crystal	space group	case	functional	remark	log10 of the vacancy-to-host-atom ratio at which half of the carbon is trapped at 100 °C	log10 of the vacancy-to-host-atom ratio at which half of the carbon is trapped at 400 °C	log10 of the vacancy-to-host-atom ratio at which half of the carbon is trapped at 800 °C
Ta5N6	P63/mcm, #193	C at a vacancy trap on the N sublattice	r2SCAN+rVV10 on rescaled r2SCAN geometries	not checked against measurements; the real crystal is probably full of vacancies, unlike this ideal one	-72.7	-40.4	-25.5
niobium(III) nitride	P-6m2, #187	C at a vacancy trap on the N sublattice	PBEsol on rescaled r2SCAN geometries	not checked against measurements	-106.9	-59.1	-36.9